CoAgAl2 (I-4m2, tetragonal) by vdW-DF-cx => DOS near EF (about ±0.2 eV) 0.397 states/eV per atom, ⟨vF⟩ 4.863 10⁵ m/s
YPt2Al (11-20) (R-3m, rhombohedral), thickness t = 8.7 Å by hybrid DFT (HSE06) => DOS near EF (about ±0.2 eV) 0.463 states/eV per atom
Sc2InS (11-20) (R3m, rhombohedral), thickness t = 8.8 Å by r²SCAN+SOC => DOS near EF (about ±0.2 eV) 0.695 states/eV per atom
AgCu2, (11-20) surface slab, thickness ≈ 8 Å, indexed as {211} in the underlying cubic cell, Rh substituted for the outermost Ag by hybrid DFT (HSE06) (remark: doubtful) => DOS near EF (about ±0.2 eV) 0.274 states/eV per atom
SrScAs (100) (P4/nmm, tetragonal), thickness t = 19.1 Å by hybrid DFT (HSE06) => DOS near EF (about ±0.2 eV) 0.485 states/eV per atom
Mn2IrSi (F-43m), (110) surface, 4.1 Å film by HISS => DOS near EF (about ±0.2 eV) 0.268 states/eV per atom, spin polarisation near the Fermi level 53.82 %, maximum local spin moment 4.432 Bohr magnetons
Sc2AgGa2 (100) (P4/mbm, tetragonal), thickness t = 13.4 Å by vdW-DF3-opt2 => DOS near EF (about ±0.2 eV) 0.904 states/eV per atom
Ti3SiC, (001) surface slab, roughly 12 angstroms thick, using the ordered phase's crystallographic axes by BEEF-vdW => DOS near EF (about ±0.2 eV) 0.859 states/eV per atom
O3-LiMoO2 (10-10), thickness t = 4.8 Å by DFT (r2SCAN) => DOS near EF (about ±0.2 eV) 0.235 states/eV per atom
TaWCN (P-6m2) by DFT-PBEsol => DOS near EF (about ±0.2 eV) 0.178 states/eV per atom, Voigt–Reuss–Hill shear modulus 246.5 GPa, Young's modulus (Voigt–Reuss–Hill average) 604.9 GPa, elastic constant C11 664.4 GPa, elastic constant C12 237.0 GPa, elastic constant C13 170.7 GPa
Sn2Se3 (P-3m1) by rev-vdW-DF2 => DOS near EF (about ±0.2 eV) 0.391 states/eV per atom
Ag8P (I4/mmm, tetragonal) by OFR2 => DOS near EF (about ±0.2 eV) 0.278 states/eV per atom
MgHfBi (P4/nmm) by DFT-PBEsol => DOS near EF (about ±0.2 eV) 0.310 states/eV per atom, Voigt–Reuss–Hill shear modulus 35.52 GPa, Young's modulus (Voigt–Reuss–Hill average) 91.04 GPa, elastic constant C11 113.3 GPa, elastic constant C12 57.48 GPa, elastic constant C13 36.84 GPa
Sc2MoSi2 (P4/mbm), (100) surface, 13.3 Å film by DFT (r2SCAN) => DOS near EF (about ±0.2 eV) 0.678 states/eV per atom
CaPtP (11-20) (P63/mmc, hexagonal), thickness t = 8.0 Å by rev-vdW-DF2 => DOS near EF (about ±0.2 eV) 0.715 states/eV per atom
InAu3Sn (001) (Pmmn, orthorhombic), thickness t = 9.8 Å by PBEsol+D3(BJ) => DOS near EF (about ±0.2 eV) 0.356 states/eV per atom